First-principles data

With rVV10, we obtain for a (100)-oriented surface of ordered W0.5Mo0.5 (Cmmm) (t_film = 6.3 Å) (remark: doubtful: it includes the strain energy of another functional's geometry) an E_surf of 3.9 J/m². With Stillinger-Weber (force field), we obtain for ordered ZnSe0.25Te0.375S0.375 (Pm) a polycrystalline shear modulus in the Voigt-Reuss-Hill approximation of 34.05 GPa, an E_VRH of 90.01 GPa, a Γ-point frequency of the computational cell's topmost phonon branch of 427.6 cm⁻¹, a mixing energy relative to Zn4SeTe3 and Zn4SeS3 in the R3m structure of 25.01 meV atom⁻¹, a Voigt-Reuss-Hill Poisson ratio ν_VRH of 0.322 and a longitudinal wave speed c_L in a polycrystal of 5.072 km s⁻¹.